Compound & Symmetry & System & Method & Remark & Result \\
\hline
Rb$_2$K$_2$OBr$_2$ & I4/mmm, no. 139 & - & PBEsol & doubtful & direction-averaged hole mass m$_h$ (harmonic mean) 1.488 m_0 \\
Ru$_5$Ni$_3$ & P3m1, no. 156 & copper atom occupying a ruthenium lattice site (Cu$_\text{Ru}$) (site 2 of 5), 5% Cu doping & r2SCAN-L & doubtful: the cells may be in different spin or electronic states, so their differences needn't come from the stated change & DOS within ~0.4 eV of E$_F$ 1.239 states/eV per atom \\
Ti$_4$VGa$_5$ & P4/mmm, no. 123 & (110)-oriented surface, film 7.7 angstroms in thickness & SG4 & doubtful: it includes the strain energy of another functional's geometry & surface energy γ 1.74 J/m2 \\
Hf2Zr2MoC5 & R3m & neutral Mo-on-Zr antisite (site 2 of 2), 30-atom cell, from the pure elements & HSE06 & doubtful: it includes the strain energy of another functional's geometry & E$_{form}$ 2.37 eV \\
PtZnIn & F-43m & - & HSE12s+SOC & - & DOS within ~0.2 eV of E$_F$ 0.352 states/eV per atom; average band velocity magnitude at E$_F$ 11.59 10⁵ m/s \\
AuAg4In & P3m1 & (11-20) surface, 8.9 Å film & LDA & - & WF 4.38 eV \\
Ag$_3$Al & P4/mmm, no. 123 & neutral silver monovacancy (V$_\text{Ag}$) (site 3 of 4), 32-atom supercell & r2SCAN & - & avg. 1NN radial relaxation around the defect (+ outward, − inward) -0.049 Å; largest host-atom relaxation distance 0.127 Å \\
Mg$_3$Cd$_3$Se$_4$Te$_2$ & P3m1, no. 156 & - & DD-r2SCANH & - & calculated largest energy gap near the Fermi level 1.974 eV; calculated energy separation between the highest filled and lowest empty states 1.974 eV \\
NaLuPd$_6$O$_8$ & Pm-3, no. 200 & neutral palladium monovacancy (V$_\text{Pd}$), 32-atom supercell & r2SCAN & - & avg. 1NN radial relaxation around the defect (+ outward, − inward) 0.074 Å; largest host-atom relaxation distance 0.258 Å \\
Ti5Si3 & P63/mcm & Fe substituting for Si, 1 in 12 & SOGGA11 & - & DOS within ~0.4 eV of E$_F$ 0.906 states/eV per atom \\
Fe$_3$Ga$_2$ & - & film, in (10-11) orientation,, roughly 8 Å in thickness, outermost Fe sites occupied by Ru & HSE06 & - & DOS within ~0.2 eV of E$_F$ 0.323 states/eV per atom; spin polarization near the Fermi level -3.05 %; largest atomic spin magnetic moment 2.900 μB \\
double perovskite La$_2$NiTiO$_6$ & - & (010)-oriented surface, film 8.3 angstroms in thickness & optPBE-vdW & doubtful: it includes the strain energy of another functional's geometry & surface energy γ 1.25 J/m2 \\
Co2Ni3Cu2 & Cm & - & PBEsol & - & volume 10.6 Å^3/atom \\
RhTaO$_4$ & P2/c, no. 13 & - & PBEsol & - & bulk modulus 233 GPa \\
BaFeP & P4/nmm, no. 129 & (100)-oriented surface, film 11.4 angstroms in thickness & PBEsol & - & WF 2.81 eV \\
Zr$_3$Se$_2$Te$_4$ & P-3m1, no. 164 & neutral selenium monovacancy (V$_\text{Se}$), 36-atom supercell, elemental reference states & MACE-MPA-0 (machine-learned potential) & doubtful: it includes the strain energy of another functional's geometry & E$_{form}$ 2.69 eV \\
Pt2ZnGa2 & P-3m1 & Cu substituting for Zn, 1 in 6 & WC & - & DOS within ~0.4 eV of E$_F$ 0.322 states/eV per atom \\
Sr$_2$TeS & P4/mmm, no. 123 & - & rev-vdW-DF2 & - & volume 32.7 Å^3/atom \\
Zr$_3$Ta$_2$AlC$_2$ & P3m1, no. 156 & (11-20)-oriented surface, film 4.7 angstroms in thickness & PBEsol & - & surface energy γ 2.47 J/m2 \\
Pb$_3$SeTe$_2$ & Immm, no. 71 & (001)-oriented surface, film 13.4 angstroms in thickness & r2SCAN & - & surface energy γ 0.30 J/m2 \\
UPtSn & P-62m, no. 189 & (10-10)-oriented surface, film 6.3 angstroms in thickness & PBEsol & - & WF 3.42 eV \\
Al2Rh2Ni3Ag & P-4m2 & - & MACE-MPA-0 (machine-learned potential) & - & volume 13.3 Å^3/atom \\
Sr$_2$Cu$_3$Ga$_4$Ge & P-4m2, no. 115 & tin atom occupying a germanium lattice site (Sn$_\text{Ge}$), site fraction 1/4 & HSE06 & - & ΔE$_{sub}$ -0.02 eV \\
MgAg$_6$Al & P4/mmm, no. 123 & neutral silver monovacancy (V$_\text{Ag}$) (site 1 of 2), 32-atom supercell & r2SCAN & - & avg. 1NN radial relaxation around the defect (+ outward, − inward) -0.033 Å; largest host-atom relaxation distance 0.124 Å \\